atomic oxygen incorporated interstitially just below the (111)-oriented Rh surface, adsorbate density 10.6 O nm⁻² (6/cell), lowest-energy position of the weakest-bound atom for depths from 2.15 to 4.3 Å, remaining adsorbates on the surface | rev-vdW-DF2 | maximum host-atom displacement induced by all O atoms in the cell 0.53 Å | host-lattice strain energy per cell due to all O atoms 2.28 eV